Calculated properties

Q: What does r2SCAN+rVV10 give for Th₃C₅ (space group C2)?
A: The highest plasma frequency of any direction is 5.29 eV and the difference between the highest and the lowest plasma frequency is 2.46 eV.

Q: What does PBEsol give for Li2AgSn2 (space group I41/amd) (wavelength: 633, thickness: 10)?
A: The yellowness b* is -14, the chroma C* is 14, the share of sunlight that a flat surface absorbs is 44 %, the transmittance of daylight through a film 10 nm thick is 35 %, the width of the hyperbolic range of photon energy is 0.00 eV and the contrast of the reflectance between polarisations at 633 nm is 6 points.

Q: What does r²SCAN give for AlAuY (space group Pnma)?
A: The root-mean-square Fermi velocity is 4.42 10⁵ m/s.

Task: estimate the r2SCAN+rVV10 result for Ga₂Pt (space group Cmce).
Answer: calculated band gap 0.00 eV
In the lab, Ga2Pt (CaF2 type, Fm-3m) shows a band gap of 0 eV (a metal, no gap).

Q: What does r2SCAN+rVV10 give for Tl₂RbBSe₃ (space group P2₁/c)?
A: The calculated least direct gap is 2.19 eV.

Q: What does r2SCAN+rVV10 give for KTlTe2 (space group P-6m2)?
A: The volume is 40.8 Å³ per atom.

Q: What does the Bethe-Salpeter equation (on r2SCAN's bands) give for InLi₅O₄ (space group I-42m)?
A: The binding energy of the lowest singlet exciton by the Bethe-Salpeter equation is 0.761 eV, the height of the first bright exciton above the lowest singlet is 0.000 meV, the total oscillator strength of the first bright exciton is 3.09 per nm³, the best-polarised oscillator strength of the first bright exciton is 4.6 per nm³ and the height of the lowest singlet exciton above the lowest triplet is 300.1 meV.

Q: What does r²SCAN give for MgTi2O2(PO4)2 (space group P-1)?
A: The density is 3.32 g/cm³, the energy above competing phases is 59 meV/atom and the cohesive energy is 5.95 eV/atom.